Calculated properties

compound, symmetry, functional, energy of formation [eV/atom]
HfSTe, "F4̄3m, No. 216", DFT-HSE06, -1.34